First-principles data

crystal & symmetry & system & method & remark & result \\
\hline
L21 ZrAu$_2$In & - & neutral H interstitial defect (H$_{i}$), 32-atom cell, from the pure elements & r²SCAN & doubtful & formation energy E$_f$ 1.17 eV \\
MnFe$_8$ & I4/mmm, #139 & (1 1 0) facet, 11.8 Å film & MACE-MPA-0 (machine-learned potential) & - & E$_{surf}$ 2.50 J m-2 \\
InAl$_3$PAs$_3$ & Pm, #6 & Se-on-P substitution (SeP) (site 2 of 2), 1 in 4 & HSE06 & - & calculated maximum gap around the Fermi energy 1.783 eV; calculated ε(lowest unoccupied) − ε(highest occupied) 0.000 eV \\
Zr$_8$Sn$_3$SiGe$_4$ & Cm, #8 & - & r²SCAN & - & calculated density 7.201 g cm⁻³; avg. NN distance r$_{NN}$ 2.740 Å; cell length a 11.08 Å; lattice parameter b 8.068 Å; lattice parameter c 9.114 Å; conventional unit cell angle β 127.3 deg \\
BaCa$_2$Mg$_9$ & C2/m, #12 & Cu-on-Mg substitution (CuMg) (site 2 of 3), 1 in 27 & PET-OMat-S (machine-learned potential) & - & energy of substitution 0.25 eV \\
Au$_5$Cu & - & (010)-oriented film, about 8 Å thick ({11-20} on the underlying hexagonal axes), with Ag for the outermost Au & r²SCAN & doubtful & DOS near E$_F$ (about ±0.2 eV) 0.364 states/eV per atom \\
BiGaSe$_3$ & P$\bar{1}$, #2 & - & HSE12s & - & calculated maximum gap around the Fermi energy 0.940 eV; calculated ε(lowest unoccupied) − ε(highest occupied) 0.940 eV \\
Pt2GeSi & Pmc21 & (010) surface, 12.0 Å film & r²SCAN & - & DOS near E$_F$ (about ±0.2 eV) 0.404 states/eV per atom \\
Fe$_4$S$_2$TeSe & P4mm, #99 & - & optB88-vdW & - & DOS near E$_F$ (about ±0.4 eV) 0.745 states/eV per atom \\
Y$_3$O & P6$_3$22, #182 & neutral Y vacancy (VY), 24-atom cell & HSE06 & - & DOS near E$_F$ (about ±0.4 eV) 0.878 states/eV per atom \\
CrAu8Ag2 & P-1 & (001) surface, 22.7 Å film & r²SCAN & not the ground state & magnetization M 0.38 μ_B/atom \\
Sr$_2$MgP$_2$ & Cmc2$_1$, #36 & - & rMGGAC & - & effective mass of electrons 0.41 m0 \\